Computed values

We ran r2SCAN on HSE06 geometries on an interstitial Ti atom in Si (charge +2, spin 1, about C3v symmetry, nucleus: Ti with 10 Si at 2.48 to 2.81 Å, part of the defect and with the most spin) (remark: transition-metal guests' couplings missed their lab check; the orbital term is left out, and may be large; in a test radical the isotropic part was over 25% off the all-electron value) and found that its axial ⁴⁷Ti hyperfine coupling b (A∥ = a + 2b) is 1.57 MHz.
When a surface Mo atom (bonded to 2 O and 10 Mo, and to O and C of the adsorbate; 1.1 Å below the adsorbate-free surface's top heavy atom) beside reacted tricarbonyl(2,3-dimethylbutadiene)ruthenium (split into C8H10O2Ru (on Mo and O) and CO (on Mo)) on Mo(110) with half a monolayer of O adsorbed at three-fold hollows in a (2×1) pattern (adsorption density 0.89 nm⁻²) is calculated with PBEsol ΔSCF on r2SCAN+rVV10 geometries (remark: its lab check passed, but had no case like this; other products may be lower), the core-level Mo 3d5/2 binding energy (from the Fermi level, calibrated to one measured line) is 228.37 eV and the core-level Mo 3d5/2 binding-energy shift (relative to the substrate's own line) is 0.48 eV.
When a (110) superlattice of perovskite SrTiO3 and CaHfO3 (1 and 1 cation planes in turn, stress-free, space group Ccc2) is calculated with DD-PBE0 on r2SCAN+rVV10 geometries (remark: not checked against measurements), the calculated band gap is 5.03 eV.
We ran RPBE on r2SCAN geometries on Al on W's site in amorphous WN (mean over sites) (remark: not checked against measurements; a learned potential made the glass) and found that its substitution energy (against bulk Al and bulk W) is -0.57 eV.
We ran r2SCAN on Ag solute at the fcc Cu Σ5 (001) twist grain boundary (most stable site, solute coverage of 1 atom per 0.64 nm²) and found that its shortest Ag-Cu distance from the solute is 2.65 Å, its Bader charge of the Ag solute is -0.12 e and its Voronoi volume of the Ag solute is 13.9 Å³.
We ran r2SCAN+rVV10 on WF₆ on Ir(111) precovered with 0.25 ML O in fcc sites, (2×2) cell (not dissociated, surface concentration 0.98E14 cm-2) (remark: partly dissociated, with a bond stretched by over 18%; a bond of the surface opens) and found that its deformation energy of the surface is 2.03 eV, its deformation energy of the adsorbate is 5.19 eV, its interaction energy of the deformed adsorbate and surface is -8.20 eV and its nonlocal dispersion term of the adsorption energy is -0.48 eV.
We ran ωB97M-V//ωB97X-D3(BJ) on the gas-phase dissociation TaCl4(OSiH3)⁺ → TaCl3(OSiH3)⁺ + Cl (remark: not checked against measurements) and found that its dissociation energy at 0 K is 0.52 eV.
We ran B2GP-PLYP-D3(BJ)//ωB97X-D3(BJ) on the reaction InCl(AsH₃)(g) + e⁻ → InCl(g) + AsH₃⁺(g) + 2e⁻ (remark: not checked against measurements) and found that its thermochemical threshold energy at 0 K is 9.86 eV.
When Rh(CH₂CHCH₂)₃* → Rh(CH₂CHCH₂)₂* + CH₂CHCH₂* on Si-terminated RhSi(011) (MnP type, lattice parameters b < a < c) is calculated with harmonic transition-state theory on rev-vdW-DF2 (remark: this method missed its lab check on barriers; no saddle, and the path may rise further), the log10 of the forward rate constant in s⁻¹ (200 °C) is 10.0, the log10 of the forward rate constant in s⁻¹ (300 °C) is 10.5, the log10 of the forward rate constant in s⁻¹ (400 °C) is 10.9, the log10 of the backward rate constant in s⁻¹ (300 °C, per site at unit coverages) is -8.7 and the log10 of the reaction probability per collision from the gas (300 °C) is 0.0.
When Ir_2 cluster on the clean α-MoO₃(010) surface (no reaction with the surface) is calculated with HSE06+D3(BJ)//r2SCAN+rVV10 (remark: the same calculation in r2SCAN+rVV10 missed its lab check; an atom lies within the surface; the program warned about an electronic state), the energy of the heaped or upright form less the flat-lying form is 1.97 eV.
We ran PBE0-D3(BJ)//ωB97X-D3(BJ) on gaseous AlH(OH) (name: hydrido(hydroxo)aluminium) (remark: not checked against measurements) and found that its vertical ionization energy is 8.02 eV, its adiabatic ionization energy is 7.20 eV, its vertical electron affinity is 0.71 eV, its adiabatic electron affinity is 0.98 eV and its anion vertical detachment energy is 1.35 eV.
When the reaction B-N + H2 → B-H + H-N of one molecule with one B-N bond in SiBCN glass (H atomic fraction 8%, model stoichiometry Si₂₈B₂₄N₅₄C₈H₁₀) (reaction at one typical bond 1.49 Å long, with 2 N and 1 C around the attacked boron and 1 B and 2 Si around the outgoing nitrogen, whose remaining bonds lie 104° and 129° from the reacting bond) is calculated with rev-vdW-DF2 on r2SCAN+rVV10 geometries (remark: the same calculation in r2SCAN+rVV10 missed its lab check on reaction energies; the glass is a bond-switching model; this glass's gap and easiest reactions may be those of defects), the reaction energy (from the free gas and the empty glass, negative if favourable) is 0.37 eV.
We ran r2SCAN-D4//PBE0-D3(BJ) on gaseous WO (remark: spin-orbit coupling is treated only roughly; a ground state's spin is unsure) and found that its energy of the broken-symmetry singlet relative to the triplet is -4.6 kJ/mol.
When TlS (space group R-3m) is calculated with PBEsol (remark: without dispersion, so weakly bound layers or chains may lie too far apart), the lattice constant a (hexagonal axes) is 3.992 Å and the lattice constant c (hexagonal axes) is 20.922 Å.
When an ordered monolayer of the amine C10H6F17N (R-NH2 → RNH2*, R = 1H,1H,2H,2H-perfluorodecyl) on bare (101) surface of anatase TiO₂ (2.07 molecules/nm², 2 per cell) is calculated with optB88-vdW on rev-vdW-DF2 geometries (remark: not checked against measurements), the reaction energy per molecule (from the uncoated surface and the gas, negative if favourable) is -2.51 eV.
When the elementary step CH₃CH₂OH* + F* → CH₃CH₂O* + HF* on Ru(0001) is calculated with optB88-vdW//rev-vdW-DF2 (remark: the same calculation in rev-vdW-DF2 missed its lab check; a lower minimum lies just before the saddle), the activation barrier from the separately adsorbed reactants is 0.16 eV.
We ran scalar-relativistic ωB97M-V on a single gas-phase pair of neutral Mn and Ru atoms (energy: CM frame, scattering: classical, potential: repulsive part, state: lowest found) (remark: not checked against measurements) and found that its momentum-transfer cross section (at 100 eV) is 3.59 Å², its momentum-transfer cross section (at 300 eV) is 2.35 Å², its momentum-transfer cross section (at 1000 eV) is 1.36 Å² and its momentum-transfer cross section (at 3000 eV) is 0.719 Å².
We ran scalar-relativistic PBE0 on a single gas-phase pair of neutral F and Bi atoms (lowest-energy state found, zero impact parameter, as a function of c.m. collision energy) (remark: not checked against measurements; lacks spin-orbit coupling, which matters here) and found that its distance of closest approach (at 1 eV) is 1.563 Å, its distance of closest approach (at 3 eV) is 1.509 Å, its distance of closest approach (at 10 eV) is 1.387 Å, its distance of closest approach (at 30 eV) is 1.218 Å and its distance of closest approach (at 100 eV) is 0.985 Å.
When interstitial H in amorphous In-Ga-Zn oxide (In:Ga:Zn = 2:1:3) (mean over sites) is calculated with r2SCAN + transition-state theory (remark: a learned potential made the glass; not checked against measurements; in r2SCAN it would probably ionise first at some sites), the log10 of the lowest-barrier hop's rate per second (charge -1, H moves among the metals, at 100 °C) is 3.5, the log10 of the lowest-barrier hop's rate per second (charge -1, H moves among the metals, at 250 °C) is 6.3 and the log10 of the lowest-barrier hop's rate per second (charge -1, H moves among the metals, at 400 °C) is 7.9.
We ran r2SCAN on LiTaO₃ (space group R3c) (LiNbO₃-type, uniaxial compression along [101̄0], other stress components relaxed) and found that its distance between the Li-O neighbours that the load stretches most (at 0% compressive strain) is 2.034 Å, its distance between the Li-O neighbours that the load stretches most (at 0.8% compressive strain) is 2.033 Å, its distance between the Li-O neighbours that the load stretches most (at 2% compressive strain) is 2.029 Å, its distance between the Li-O neighbours that the load stretches most (at 4% compressive strain) is 2.024 Å, its distance between the Li-O neighbours that the load stretches most (at 6% compressive strain) is 2.023 Å and its distance between the Li-O neighbours that the load stretches most (at 8% compressive strain) is 2.025 Å.
When a Li-for-W substitution in tungstenite (WS₂) (space group P6₃/mmc) (under the most favourable growth conditions for the dopant, Δμ_Li = -2.27 eV and Δμ_W = -2.74 eV relative to the elemental phases) is calculated with r2SCAN+rVV10 with HSE06 band edges (remark: the defect may not keep this charge in a larger cell; an unsure finite-size correction; not checked against measurements), the formation energy with Fermi level at valence band top (charge -4) is 8.41 eV.
When an interstitial Fe atom in alpha-quartz SiO₂ (space group P3₂21) (lowest formation energy configuration for each q) is calculated with HSE06 (remark: the supercell may bias an open shell's anisotropy; not checked against measurements), the slope of the formation energy with tensile biaxial strain in the (001) plane (charge +1, Fermi level at the valence band top) is -55 meV/%, the slope of the formation energy with tensile strain under uniaxial stress along [100] (charge +1, Fermi level at the valence band top, minimum over orientations) is -43 meV/% and the slope of the formation energy with tensile strain under uniaxial stress along [100] (charge +1, Fermi level at the valence band top, maximum over orientations) is -17 meV/%.
We ran PBE0-D3(BJ) on gaseous [InCl2(OEt)]2 and found that its dipole moment is 0.02 D, its HOMO energy is -8.98 eV, its calculated HOMO-LUMO gap is 6.66 eV, its zero-point energy is 383.9 kJ/mol, its standard entropy at 298 K is 612 J/(mol K) and its harmonic wavenumber of the strongest infrared band is 1082 cm-1.
When cubic In₂O₃ (space group Ia-3) in which Nb replaces 3.12% of the In atoms (9.5×10²⁰ cm⁻³) (periodic neutral impurity centers of point group 2, first coordination shell of 6 O, pristine r2SCAN lattice vectors, non-SOC calculation) is calculated with LAK on r2SCAN geometries (remark: the same calculation in HSE06 missed its lab check; another form is close in energy, and other methods may prefer it), the calculated change in the band gap on doping (between the host-like band edges) is 0.091 eV.
When the gas-phase reaction MoOF4 + B(OH)(OSiH3)2 → MoO(OB(OSiH3)2)F3 + HF (second reactant: a molecular model of boron's hydroxyl; surface modeled: silica) is calculated with transition-state theory with Eckart tunneling on r2SCAN-D4//ωB97X-D3(BJ) (remark: not checked against measurements), the log10 of the rate constant in cm³ molecule⁻¹ s⁻¹ (100 °C, high-pressure limit) is -18.1, the log10 of the rate constant in cm³ molecule⁻¹ s⁻¹ (200 °C, high-pressure limit) is -17.5, the log10 of the rate constant in cm³ molecule⁻¹ s⁻¹ (300 °C, high-pressure limit) is -17.0 and the log10 of the rate constant in cm³ molecule⁻¹ s⁻¹ (400 °C, high-pressure limit) is -16.7.
We ran ωB97M-V//ωB97X-D3(BJ) on electron-impact ion-pair formation from gas-phase MoOBr₃ giving MoOBr₂⁺ and Br⁻ (remark: not checked against measurements) and found that its thermochemical threshold energy at 0 K is 8.45 eV.
We ran optB88-vdW//rev-vdW-DF2 on the reaction AlI2* → AlI* + I* on Al/Ir-terminated IrAl(110) (remark: the same calculation in rev-vdW-DF2 missed its lab check; DFT didn't follow the whole path) and found that its activation barrier from the adsorbed reactant is 0.17 eV.
When fluorine on oxygen's site in a stack of monoclinic HfO₂(001) sandwiched between Ti₃AlC(001) electrodes (within the monoclinic HfO₂ layer, d = 8.6 Å from the electrode's outermost plane, interface 1, 3 Hf neighbours, 7.5×10¹³ cm^-2) is calculated with LAK (remark: one site in one model), the charge state at the electrode's Fermi level is 1 e.
When the gas-phase dissociative electron attachment e⁻ + AuMe(C2H4) → Au(C2H4) + CH3⁻ is calculated with ωB97M-V//ωB97X-D3(BJ) (remark: not checked against measurements), the thermochemical threshold energy at 0 K is 3.24 eV.
When the gas-phase protolysis Pt(acac)2 + CH3OH → Pt(CH3O)(acac) + Hacac (Hacac: acetylacetone (enol), acac: acetylacetonate) is calculated with ωB97X-D3(BJ), the Pt-O distance (reacting bond in the first reactant) is 1.99 Å, the Pt-O Mayer bond order (reacting bond in the first reactant) is 1.21, the Hirshfeld charge on the Pt in the first reactant is 0.34 e, the H-O distance (reacting bond in the second reactant) is 0.96 Å and the H-O Mayer bond order (reacting bond in the second reactant) is 0.98.
When an ordered monolayer of the alkyne C14H26 (R-C≡CH → RCC* + ½ H2, R = dodecyl) on unmodified cobalt (0001) (5.44 molecules/nm², 2 per cell) is calculated with rev-vdW-DF2 (remark: not checked against measurements; uncertain by about 0.2 μB), the change in the ferromagnetic slab's spin moment on coating is -1.6 μB per molecule.
We ran r2SCAN+rVV10 on w-ZnO:Mg with Mg at 41.7% of cation sites (cell and ions relaxed to zero stress, single Zn₂₈Mg₂₀O₄₈ SQS cell) (remark: this method missed its lab check) and found that its optical permittivity perpendicular to c is 3.53 and its optical permittivity along c is 3.59.